Simulation summary

According to harmonic transition-state theory on RPBE//rev-vdW-DF2, the reaction cyclo[C(C(C)(CH3))CHCHC(CH3)CHCH]* + O* → cyclo[C(C(C)(CH3))CHCHC(CH2)CHCH]* + OH* on Ru(0001) has a base-10 logarithm of the per-site forward rate constant in s⁻¹ at 200 °C and unit coverages of -4.1, a base-10 logarithm of the per-site forward rate constant in s⁻¹ at 300 °C and unit coverages of -1.1, a base-10 logarithm of the per-site forward rate constant in s⁻¹ at 400 °C and unit coverages of 1.0 and a log10 of the reverse rate constant in s⁻¹ at 300 °C, per site at unit coverages of 3.4.
According to harmonic transition-state theory on r2SCAN+rVV10//rev-vdW-DF2, the reaction CH2CH* → CH2C* + H* on Al/Ir-terminated IrAl(110) (remark: the same calculation in rev-vdW-DF2 missed its lab check on barriers) has a log10 k_fwd (s⁻¹) at 200 °C of 8.2, a log10 k_fwd (s⁻¹) at 300 °C of 9.1, a log10 k_fwd (s⁻¹) at 400 °C of 9.7 and a log10 of the reverse rate constant in s⁻¹ at 300 °C, per site at unit coverages of 7.4.
At the harmonic transition-state theory on optB88-vdW//rev-vdW-DF2 level, the reaction CH3C(C)C(CH2)CH3* → CH3C(C)C(CH)CH3* + H* on Ru/Si-terminated CsCl-type RuSi(110) (remark: the same calculation in rev-vdW-DF2 missed its lab check on barriers) shows a log10 k_fwd (s⁻¹) at 200 °C of 5.4, a log10 k_fwd (s⁻¹) at 300 °C of 6.8, a log10 k_fwd (s⁻¹) at 400 °C of 7.9 and a log10 of the reverse rate constant in s⁻¹ at 300 °C, per site at unit coverages of 9.7.
According to harmonic transition-state theory on optB88-vdW//rev-vdW-DF2, the reaction Mo(Cp)* + O* → Mo* + cyclo[CH(O)CHCHCHCH]* on Mo(321) (remark: the same calculation in rev-vdW-DF2 missed its lab check on barriers; only an estimate, as no saddle converged) has a base-10 logarithm of the per-site forward rate constant in s⁻¹ at 200 °C and unit coverages of -11.1, a base-10 logarithm of the per-site forward rate constant in s⁻¹ at 300 °C and unit coverages of -6.7, a base-10 logarithm of the per-site forward rate constant in s⁻¹ at 400 °C and unit coverages of -3.6 and a log10 of the reverse rate constant in s⁻¹ at 300 °C, per site at unit coverages of 8.4.
At the harmonic transition-state theory on rev-vdW-DF2 level, the reaction Mo(CH3C(CH2)(CH3)N)((CH3)3CN)* → Mo((CH3)3CN)* + CH3C(CH2)(CH3)N* on Si-terminated tetragonal MoSi2(112) (remark: this method missed its lab check on barriers; a much lower path may exist; no saddle, and the path may rise further) shows a log10 k_fwd (s⁻¹) at 200 °C of 1.0, a log10 k_fwd (s⁻¹) at 300 °C of 3.0 and a log10 k_fwd (s⁻¹) at 400 °C of 4.4.
At the harmonic transition-state theory on rev-vdW-DF2 level, the ALD surface step NH3* + F* → NH2* + HF* on Ir(111) with 13.6 nm⁻² of preadsorbed F (supercell area of 1.03 nm²) (remark: this method missed its lab check on clean surfaces' barriers; only an estimate, as no saddle converged; may be too fast, as any rise to the separated fragments isn't counted) shows a base-10 logarithm of the per-site forward rate constant in s⁻¹ at 200 °C and unit coverages of 1.4, a base-10 logarithm of the per-site forward rate constant in s⁻¹ at 300 °C and unit coverages of 3.5 and a base-10 logarithm of the per-site forward rate constant in s⁻¹ at 400 °C and unit coverages of 5.0.
According to harmonic transition-state theory on RPBE//rev-vdW-DF2, CH3CH(CH3)NCHCH3* → CH3CH(CH3)NCCH3* + H* on the Si-terminated CoSi2(111) surface (remark: the barrier may be too low, as DFT didn't follow the whole path; the reactant is unbound in this method, so this means little) has a log10 k_fwd (s⁻¹) at 200 °C of 10.7, a log10 k_fwd (s⁻¹) at 300 °C of 11.2 and a log10 k_fwd (s⁻¹) at 400 °C of 11.6.
At the harmonic transition-state theory on r2SCAN+rVV10//rev-vdW-DF2 level, the bond scission of adsorbed CH2NH2 that gives CHNH2* and H* on tungsten (110) (remark: the same calculation in rev-vdW-DF2 missed its lab check on barriers) shows a log10 k_fwd (s⁻¹) at 200 °C of 8.1, a log10 k_fwd (s⁻¹) at 300 °C of 9.0, a log10 k_fwd (s⁻¹) at 400 °C of 9.6 and a log10 of the reverse rate constant in s⁻¹ at 300 °C, per site at unit coverages of 3.2.
At the harmonic transition-state theory on rev-vdW-DF2 level, the dissociation of adsorbed CH3CHCHC into adsorbed CH2CHCHC and H on the Co/Si-terminated CoSi(100) surface (remark: this method missed its lab check on barriers) shows a log10 k_fwd (s⁻¹) at 200 °C of 3.1, a log10 k_fwd (s⁻¹) at 300 °C of 4.8, a log10 k_fwd (s⁻¹) at 400 °C of 5.9 and a log10 of the reverse rate constant in s⁻¹ at 300 °C, per site at unit coverages of 7.1.
At the harmonic transition-state theory on rev-vdW-DF2 level, the reaction RhO(EtCp)* → RhO* + (EtCp)* on Rh(211) (remark: this method missed its lab check on barriers; a bond is so stretched that an adsorbate may be little more than its pieces; the saddle has no imaginary mode on a rigid slab; the barrier may be far too high, as the path may not begin at the reactant's lowest pose) shows a log10 k_fwd (s⁻¹) at 200 °C of 9.7, a log10 k_fwd (s⁻¹) at 300 °C of 10.2 and a log10 k_fwd (s⁻¹) at 400 °C of 10.6.
According to harmonic transition-state theory on optB88-vdW//rev-vdW-DF2, the reaction AlH(CH3)2* → AlH(CH3)* + CH3* on Al-terminated θ-CuAl2(001) precovered with 15.7 Al per nm² (1.46 nm² cell) (remark: the same calculation in rev-vdW-DF2 missed its lab check on clean surfaces' barriers) has a log10 k_fwd (s⁻¹) at 200 °C of 7.6, a log10 k_fwd (s⁻¹) at 300 °C of 8.3, a log10 k_fwd (s⁻¹) at 400 °C of 8.9, a log10 of the reverse rate constant in s⁻¹ at 300 °C, per site at unit coverages of 7.1 and a log10 of the reaction probability per gas-surface collision at 300 °C of 0.0.
At the harmonic transition-state theory on r2SCAN+rVV10//rev-vdW-DF2 level, Al(C2H5)Cl2(ads) → AlCl2(ads) + C2H5(ads) on Al3Ti(110) with Al termination (remark: the same calculation in rev-vdW-DF2 missed its lab check on barriers) shows a log10 k_fwd (s⁻¹) at 200 °C of 8.4, a log10 k_fwd (s⁻¹) at 300 °C of 9.1, a log10 k_fwd (s⁻¹) at 400 °C of 9.6, a log10 of the reverse rate constant in s⁻¹ at 300 °C, per site at unit coverages of 11.7 and a log10 of the reaction probability per gas-surface collision at 300 °C of 0.0.
According to harmonic transition-state theory on RPBE//rev-vdW-DF2, the reaction MoCpN* → MoN* + (Cp)* on Mo/N-terminated β-Mo2N(001) (remark: DFT didn't follow the whole path) has a log10 k_fwd (s⁻¹) at 200 °C of -2.4, a log10 k_fwd (s⁻¹) at 300 °C of 0.2, a log10 k_fwd (s⁻¹) at 400 °C of 2.0 and a log10 of the reverse rate constant in s⁻¹ at 300 °C, per site at unit coverages of 10.9.
At the harmonic transition-state theory on optB88-vdW//rev-vdW-DF2 level, the reaction Ti(N(CH3)2)2Cl2* → Ti(CH3NCH2)(N(CH3)2)Cl2* + H* on Al-terminated γ-TiAl(110) (remark: the same calculation in rev-vdW-DF2 missed its lab check on barriers) shows a log10 k_fwd (s⁻¹) at 200 °C of 0.0, a log10 k_fwd (s⁻¹) at 300 °C of 2.3, a log10 k_fwd (s⁻¹) at 400 °C of 4.0, a log10 of the reverse rate constant in s⁻¹ at 300 °C, per site at unit coverages of 1.4 and a log10 of the reaction probability per gas-surface collision at 300 °C of 0.0.
At the harmonic transition-state theory on r2SCAN+rVV10//rev-vdW-DF2 level, the dissociation of adsorbed EtCp into cyclo[C(CHCH3)CHCHCHCH]* and H* on the Co(0001) surface (remark: the same calculation in rev-vdW-DF2 missed its lab check on barriers) shows a log10 k_fwd (s⁻¹) at 200 °C of 8.4, a log10 k_fwd (s⁻¹) at 300 °C of 9.2, a log10 k_fwd (s⁻¹) at 400 °C of 9.7 and a log10 of the reverse rate constant in s⁻¹ at 300 °C, per site at unit coverages of 7.7.
At the harmonic transition-state theory on r2SCAN+rVV10//rev-vdW-DF2 level, the surface reaction Ta(NH2)Br3(ads) + H(ads) → Ta(NH2)Br2(ads) + HBr(ads) on N-terminated ε-TaN(10-11) (remark: the same calculation in rev-vdW-DF2 missed its lab check on barriers; the surface itself rearranges; only an estimate, as no saddle converged) shows a base-10 logarithm of the per-site forward rate constant in s⁻¹ at 200 °C and unit coverages of -53.7, a base-10 logarithm of the per-site forward rate constant in s⁻¹ at 300 °C and unit coverages of -41.9, a base-10 logarithm of the per-site forward rate constant in s⁻¹ at 400 °C and unit coverages of -33.7 and a log10 of the reverse rate constant in s⁻¹ at 300 °C, per site at unit coverages of -23.5.
According to harmonic transition-state theory on r2SCAN+rVV10//rev-vdW-DF2, H elimination from cyclo[CH(SiH)CHCHCHCH]* to give cyclo[CH(Si)CHCHCHCH]* + H* on the Si-terminated (011) face of PtSi (b < a < c) (remark: the same calculation in rev-vdW-DF2 missed its lab check on barriers) has a log10 k_fwd (s⁻¹) at 200 °C of 7.9, a log10 k_fwd (s⁻¹) at 300 °C of 8.9, a log10 k_fwd (s⁻¹) at 400 °C of 9.5 and a log10 of the reverse rate constant in s⁻¹ at 300 °C, per site at unit coverages of 6.1.
At the harmonic transition-state theory on optB88-vdW//rev-vdW-DF2 level, the reaction AlH3(N(CH3)3)* → AlH2(N(CH3)3)* + H* on Al/Ni-terminated NiAl(110) precovered with 3.2 CH2CHCH2 per nm² (0.94 nm² cell) (remark: the same calculation in rev-vdW-DF2 missed its lab check on clean surfaces' barriers; may be too fast, as any rise to the separated fragments isn't counted) shows a log10 k_fwd (s⁻¹) at 200 °C of 11.3, a log10 k_fwd (s⁻¹) at 300 °C of 11.6, a log10 k_fwd (s⁻¹) at 400 °C of 11.8 and a log10 of the reactive sticking probability at 300 °C, assuming no blocking by the layer of 0.0.
At the harmonic transition-state theory on rev-vdW-DF2 level, the dissociation of adsorbed H2O into adsorbed OH and H on the N/Ti-terminated TiN(100) surface (remark: this method missed its lab check on barriers) shows a log10 k_fwd (s⁻¹) at 200 °C of 8.9, a log10 k_fwd (s⁻¹) at 300 °C of 9.4, a log10 k_fwd (s⁻¹) at 400 °C of 9.8, a log10 of the reverse rate constant in s⁻¹ at 300 °C, per site at unit coverages of 7.6 and a log10 of the reaction probability per gas-surface collision at 300 °C of -1.1.
According to harmonic transition-state theory on optB88-vdW//rev-vdW-DF2, the dissociation step Al(C2H5)3(ad) → Al(C2H5)2(ad) + C2H5(ad) on Al/Sc-terminated Al3Sc(111) precovered with 10.3 × 10¹⁴ Sc atoms/cm² (supercell area of 1.16 nm²) (remark: the same calculation in rev-vdW-DF2 missed its lab check on clean surfaces' barriers; the surface itself rearranges; the saddle has no imaginary mode on a rigid slab; the program warned about an electronic state; may be too fast, as any rise to the separated fragments isn't counted) has a log10 k_fwd (s⁻¹) at 200 °C of 7.4, a log10 k_fwd (s⁻¹) at 300 °C of 8.6 and a log10 k_fwd (s⁻¹) at 400 °C of 9.4.
According to harmonic transition-state theory on RPBE//rev-vdW-DF2, the surface reaction Mo(C6H6)2_ads → Mo(C6H6)_ads + C6H6_ads on Mo3Si(110), Si termination (remark: the path may rise further; only an estimate, as no saddle converged) has a log10 k_fwd (s⁻¹) at 200 °C of -7.5, a log10 k_fwd (s⁻¹) at 300 °C of -3.8, a log10 k_fwd (s⁻¹) at 400 °C of -1.2, a log10 of the reverse rate constant in s⁻¹ at 300 °C, per site at unit coverages of -20.3 and a log10 of the reaction probability per gas-surface collision at 300 °C of -20.4.
At the harmonic transition-state theory on r2SCAN+rVV10//rev-vdW-DF2 level, TiI4* + SiH3* → TiI3* + SiH3I* on C54-TiSi2(111) (Si termination) (remark: the same calculation in rev-vdW-DF2 missed its lab check on barriers) shows a base-10 logarithm of the per-site forward rate constant in s⁻¹ at 200 °C and unit coverages of 8.0, a base-10 logarithm of the per-site forward rate constant in s⁻¹ at 300 °C and unit coverages of 8.7 and a base-10 logarithm of the per-site forward rate constant in s⁻¹ at 400 °C and unit coverages of 9.2.
According to harmonic transition-state theory on r2SCAN+rVV10//rev-vdW-DF2, the reaction WOCl4* → WOCl3* + Cl* on Si-terminated tetragonal WSi2(112) (remark: the same calculation in rev-vdW-DF2 missed its lab check on barriers; the barrier may be too low, as DFT didn't follow the whole path; the saddle is mainly another motion than the bond's breaking) has a log10 k_fwd (s⁻¹) at 200 °C of 9.7, a log10 k_fwd (s⁻¹) at 300 °C of 10.2, a log10 k_fwd (s⁻¹) at 400 °C of 10.5 and a log10 of the reaction probability per gas-surface collision at 300 °C of 0.0.
At the harmonic transition-state theory on r2SCAN+rVV10//rev-vdW-DF2 level, the reaction SiH3N(CH3)2* → N(CH3)2* + SiH3* on Si-terminated TaSi2(10-12) (remark: the same calculation in rev-vdW-DF2 missed its lab check on barriers; the saddle has no imaginary mode on a rigid slab) shows a log10 k_fwd (s⁻¹) at 200 °C of 9.7, a log10 k_fwd (s⁻¹) at 300 °C of 10.3, a log10 k_fwd (s⁻¹) at 400 °C of 10.8, a log10 of the reverse rate constant in s⁻¹ at 300 °C, per site at unit coverages of 7.7 and a log10 of the reaction probability per gas-surface collision at 300 °C of 0.0.